amorphous SiO2 with 4.1 OH per nm², reaction O-H* + Si3H8 → O-SiH(SiH3)2* + H2, 1.45 nm² cell, gas at 10 Pa; transition-state theory on rev-vdW-DF2//r2SCAN+rVV10 (remark: this method missed its lab check on sticking probabilities; one patch of a glass that a learned potential made; the slab has a lower form); common logarithm of the net per-site reaction rate in s⁻¹ at 150 °C, competition from other reactions ignored: -11.5; common logarithm of the net per-site reaction rate in s⁻¹ at 250 °C, competition from other reactions ignored: -9.6; common logarithm of the net per-site reaction rate in s⁻¹ at 350 °C, competition from other reactions ignored: -8.2; common logarithm of the net per-site reaction rate in s⁻¹ at 450 °C, competition from other reactions ignored: -7.2
amorphous Al2O3 surface with an OH density of 7.2 nm⁻², reaction triazole* → triazole at a full inhibitor layer of 1,2,4-triazole (bound by triazole + OH* → C2H2N3* + H2O; 2.7 per nm²), 1.11 nm² periodic slab model; transition-state theory on rev-vdW-DF2//r2SCAN+rVV10 (remark: r2SCAN+rVV10 missed its lab check on layers' densities and losses; one patch of a glass that a learned potential made; the saddle may be that of another motion; the slab has a lower form); common logarithm of the net per-site reaction rate in s⁻¹ at 150 °C, competition from other reactions ignored: -2.4; common logarithm of the net per-site reaction rate in s⁻¹ at 250 °C, competition from other reactions ignored: 1.5; common logarithm of the net per-site reaction rate in s⁻¹ at 350 °C, competition from other reactions ignored: 4.1; common logarithm of the net per-site reaction rate in s⁻¹ at 450 °C, competition from other reactions ignored: 6.0
amorphous HfO2 with 6.7 OH per nm², reaction Hf(NEtMe)4 → HfC12H32N4(H)* (in which the surface's O-H bond parts, with what it took from the surface in brackets; Hf(NEtMe)4 = tetrakis(ethylmethylamido)hafnium) at a full inhibitor layer of butanethiol (bound by BuSH + OH* → C4H9S* + H2O; 3.3 per nm²), 1.19 nm² cell, gas at 10 Pa; transition-state theory on ωB97M-V//r2SCAN+rVV10 (remark: not checked against measurements; from a constrained structure, not a true saddle; one patch of a glass that a learned potential made; the product can fall back, so it assumes a further step that takes 1 s; the top may be a constrained point on the way into the layer; with estimated vibrations); common logarithm of the net per-site reaction rate in s⁻¹ at 150 °C, competition from other reactions ignored: 0.3; common logarithm of the net per-site reaction rate in s⁻¹ at 250 °C, competition from other reactions ignored: -2.6; common logarithm of the net per-site reaction rate in s⁻¹ at 350 °C, competition from other reactions ignored: -5.4
a-Si3N4 surface bearing 4.3 NH2 groups and 4.3 NH groups per nm², reaction RuO4 → RuO4* (in which the surface's Si-N bond parts) at a full inhibitor layer of octylphosphonic acid (bound by OctPO3H2 + NH2* → PC8H18O3* + NH3; 4.3 per nm²), 1.16 nm² supercell, gas pressure 10 Pa; transition-state theory on r2SCAN+rVV10 (remark: not checked against measurements; from a constrained structure, not a true saddle; its edge-sharing tetrahedra may be unusually reactive; one patch of a glass that a learned potential made; the final products' energy is unknown; the slab has a lower form; with estimated vibrations); common logarithm of the net per-site reaction rate in s⁻¹ at 150 °C, competition from other reactions ignored: -57.4; common logarithm of the net per-site reaction rate in s⁻¹ at 250 °C, competition from other reactions ignored: -46.3; common logarithm of the net per-site reaction rate in s⁻¹ at 350 °C, competition from other reactions ignored: -38.7
pristine Ru(0001), reaction [C2H5S]* + Ru(EtCp)2 → EtCp* + [C2H5S]Ru(EtCp) (Ru(EtCp)2 = bis(ethylcyclopentadienyl)ruthenium) at a full inhibitor layer of ethanethiol (bound by EtSH → C2H5S* + ½ H2; 6.3 per nm²), 1.57 nm² supercell, gas pressure 10 Pa; transition-state theory on r2SCAN+rVV10 (remark: not checked against measurements; a structure isn't fully relaxed; an inhibitor lifts off the surface, over an unknown barrier; from a constrained structure, not a true saddle; the final products' energy is unknown; with estimated vibrations); common logarithm of the net per-site reaction rate in s⁻¹ at 150 °C, competition from other reactions ignored: -62.9; common logarithm of the net per-site reaction rate in s⁻¹ at 250 °C, competition from other reactions ignored: -51.2; common logarithm of the net per-site reaction rate in s⁻¹ at 350 °C, competition from other reactions ignored: -43.2
pristine W(110), reaction HfCl4 → HfCl3* + Cl* at a full inhibitor layer of trimethylamine (bound by NMe3 → C3H8N* + ½ H2; 3.4 per nm²), less one molecule per cell,, 1.48 nm² supercell, gas pressure 10 Pa; transition-state theory on optB88-vdW//r2SCAN+rVV10 (remark: not checked against measurements; the inhibitors move aside, over an unknown barrier; the product can fall back, so it assumes a further step that takes 1 s; with estimated vibrations); common logarithm of the net per-site reaction rate in s⁻¹ at 150 °C, competition from other reactions ignored: 2.6; common logarithm of the net per-site reaction rate in s⁻¹ at 250 °C, competition from other reactions ignored: -0.5; common logarithm of the net per-site reaction rate in s⁻¹ at 350 °C, competition from other reactions ignored: -2.7
bare TiN(100), reaction [C4H10O3P]* + Mo(cht)(CO)3 → [C4H10O3P]Mo(cht)(CO)2* + CO (Mo(cht)(CO)3 = tricarbonyl(cycloheptatriene)molybdenum) at a full inhibitor layer of butylphosphonic acid (bound by BuPO3H2 → PC4H10O3* + ½ H2; 5.6 per nm²), less one molecule per cell,, 1.78 nm² cell, gas at 10 Pa; transition-state theory on r2SCAN+rVV10 (remark: not checked against measurements; a higher saddle may lie on the way; a spectator ligand has slipped on or left its metal; its electronic state is in doubt; with estimated vibrations); common logarithm of the net per-site reaction rate in s⁻¹ at 150 °C, competition from other reactions ignored: -36.9; common logarithm of the net per-site reaction rate in s⁻¹ at 250 °C, competition from other reactions ignored: -30.5; common logarithm of the net per-site reaction rate in s⁻¹ at 350 °C, competition from other reactions ignored: -26.1